Simulation summary

Formula; Space group; Case; Method; Result
Cu3La2Pd; No. 69; -; isotropic Eliashberg theory in r2SCAN; superconducting Tc within the isotropic approximation to Eliashberg theory 1.4 K
Os4Sc3Ta; No. 229; spin-orbit: if heavy; Eliashberg theory (on r2SCAN's linear response, with PBEsol's spin-orbit correction); "superconducting Tc within the isotropic approximation to Eliashberg theory 0.0 K; r2SCAN superconducting critical temperature from the anisotropic Eliashberg equations with any spin–orbit coupling (SOC) correction applied 0.0 K; electron-phonon coupling constant λ 0.35; ω_log (r2SCAN, with any SOC correction) 18.6 meV; linear specific heat coefficient γel (r2SCAN, incl. any SOC correction) 19.07 mJ/(mol K²); λ⟨ω²⟩ (r2SCAN, with any SOC correction) 175 meV²"